| crystal | symmetry | system | method | remark | result |
|---|---|---|---|---|---|
| AgCuIrO4 | Imma | - | r2SCAN meta-GGA | - | saturation magnetization 0.13 T; spin polarization ratio at the Fermi level -60 % |
| SrRuPF | P4/nmm | - | r2SCAN meta-GGA | - | bulk modulus B 94 GPa |
| Co2PtTi6 | Immm | - | r2SCAN meta-GGA | - | plasma frequency 1.70 eV; rms Fermi velocity ⟨v_F²⟩^(1/2) 1.39 ×10⁵ m/s; ρ0λ product 26.3 ×10⁻¹⁶ Ω m²; minimum plasma frequency 1.24 eV; Drude plasma energy (maximum over directions) 2.11 eV; resistivity–mean free path product along the best axis 19.6 ×10⁻¹⁶ Ω m² |
| Sr2Cu4SbAs3 | P-4m2 | - | r2SCAN meta-GGA | - | optical absorption per unit volume of a small spherical particle in water between 400 and 700 nm 14 μm²/μm³; optical absorption per unit volume of a small spherical particle in water between 700 and 1350 nm 9.1 μm²/μm³ |
| Fe2Pt3Zn | P4/mmm | - | r2SCAN meta-GGA | - | density of states at the Fermi level 0.46 per eV per atom |
| B6Ba2CoO12 | R-3 | - | r2SCAN+U | - | valence band edge splitting ΔEv between spin channels 0.36 eV; CBM offset between the two spin channels 0.99 eV |
| C2H4Cl2 | Pnma | - | r2SCAN+rVV10 shifted to the HSE06 gap | - | long-wavelength refractive index 1.64; electronic dielectric constant 2.68; index of refraction n for 589 nm light 1.65; birefringence in the long-wavelength limit 0.157; birefringence value (Δn) at λ = 589 nm 0.166; Abbe value 58 |
| AgAuBa2 | Pmc2_1 | - | r2SCAN meta-GGA | - | hyperbolic bandwidth 0.00 eV; absorptive part ε2 of the interband dielectric function averaged from 800 to 2500 nm 30 |
| Br2Er2Si | P-3m1 | - | HSE06 hybrid DFT | 4f levels left out | computed band gap 0.26 eV |
| Ca2MgPt4Ga3 | P-4m2 | - | r2SCAN meta-GGA | - | rigidity modulus 35.8 GPa; modulus of elasticity 97.0 GPa; Poisson ratio (ν) 0.35; volumetric mass density 9.65 g/cm3; bulk modulus under hydrostatic loading 110 GPa; universal anisotropy index (5G_V/GR + KV/KR − 6) 0.39 |
| Ge2Hf2Zn | C2/m | - | r2SCAN meta-GGA | - | Fermi-level density of states g(EF) in the presence of SOC 0.17 per eV per atom |
| AlSbSe3 | Cmc2_1 | antimony-121 Mössbauer spectra | r2SCAN+rVV10 | - | Sb isomer shift relative to InSb -7.24 mm/s; quadrupole coupling eQV_zz at the Sb site 1.38 mm/s; antimony electric field gradient (Vzz) -3.16 ×10²¹ V/m²; Sb-site field-gradient asymmetry parameter 0.79 |
| Ti4Ta2In | C2/m | - | r2SCAN meta-GGA | - | plasma frequency 2.75 eV; rms Fermi velocity ⟨v_F²⟩^(1/2) 2.36 ×10⁵ m/s; ρ0λ product 16.9 ×10⁻¹⁶ Ω m²; minimum plasma frequency 1.99 eV; Drude plasma energy (maximum over directions) 3.30 eV; resistivity–mean free path product along the best axis 12.8 ×10⁻¹⁶ Ω m² |
| TaV2PtN | P4/mmm | - | r2SCAN meta-GGA | - | size of the V NMR quadrupolar coupling CQ 6.75 MHz; max. NQR freq. (V) 1.40 MHz; nitrogen electric field gradient (Vzz) -0.18 ×10²¹ V/m²; N-site field-gradient asymmetry parameter 0.25; size of the N NMR quadrupolar coupling CQ 0.087 MHz; max. NQR freq. (N) 0.071 MHz |
| Fe2Pd8Ta | C2/m | - | r2SCAN meta-GGA | - | Ta 5d orbital occupancy per atom 3.6; centroid of the occupied Ta 5d PDOS (EF = 0) -3.36 eV; Fe 3d orbital occupancy per atom 6.4; centroid of the occupied Fe 3d PDOS (EF = 0) -3.88 eV; Pd 4d orbital occupancy per atom 9.3; centroid of the occupied Pd 4d PDOS (EF = 0) -3.24 eV |
| ZrNi3Si2 | P6/mmm | - | r2SCAN meta-GGA | - | first-neighbor distance r(Ni–Si) 2.31 Å; first-neighbor distance r(Zr–Si) 2.87 Å |
| Ca2LaSn | P4/mmm | - | r2SCAN meta-GGA | - | volume 32.5 Å³/atom |
| Bi4NiPt | P2/m | - | r2SCAN+rVV10 | - | Ni 3d contribution to N(EF) in states per eV per Ni atom 0.34; Pt 5d contribution to N(EF) in states per eV per Pt atom 0.20; Bi 6s contribution to N(EF) in states per eV per Bi atom 0.033; Bi 6p contribution to N(EF) in states per eV per Bi atom 0.52 |
| FK3Se | Pm-3m | - | r2SCAN+rVV10 shifted to the HSE06 gap | - | direct-transition absorption onset at α = 10 × 10⁴ cm⁻¹ 4.20 eV; α_dir(589 nm) 0.00 per μm; ideal solar cell efficiency for a 0.5 μm thick absorber with direct absorption only 1.6 % |
| O8Sc2V3 | P-1 | - | r2SCAN+U | - | rigidity modulus 76.5 GPa; modulus of elasticity 202 GPa; Poisson ratio (ν) 0.32; volumetric mass density 4.34 g/cm3; bulk modulus under hydrostatic loading 187 GPa; universal anisotropy index (5G_V/GR + KV/KR − 6) 0.47 |
| C23H45N3O3 | P1 | - | r2SCAN+rVV10 | - | C 2p orbital occupancy per atom 2.9; carbon 2p band centre (filled states only, valence band top at zero) -4.33 eV; H 1s orbital occupancy per atom 0.7; hydrogen 1s band centre (filled states only, valence band top at zero) -4.71 eV; O 2p orbital occupancy per atom 4.7; oxygen 2p band centre (filled states only, valence band top at zero) -2.52 eV |
| C6H18Cl4N2Pd | P-1 | - | r2SCAN+rVV10 shifted to the HSE06 gap | - | long-wavelength refractive index 1.83; electronic dielectric constant 3.34; index of refraction n for 589 nm light 1.96; birefringence in the long-wavelength limit 0.134; birefringence value (Δn) at λ = 589 nm 0.296; Abbe value 4.6 |
| Au2PtY5 | Pbam | - | r2SCAN meta-GGA | - | Y 4d orbital occupancy per atom 2.1; centroid of the occupied Y 4d PDOS (EF = 0) -2.02 eV; Pt 5d orbital occupancy per atom 8.9; centroid of the occupied Pt 5d PDOS (EF = 0) -3.94 eV; Au 5d orbital occupancy per atom 9.5; centroid of the occupied Au 5d PDOS (EF = 0) -5.00 eV |
| NiPd3Zn | C2/m | - | r2SCAN meta-GGA | - | (ρλ)_max (worst transport axis) 16.4 ×10⁻¹⁶ Ω m²; degree of transport spin polarisation 44 % |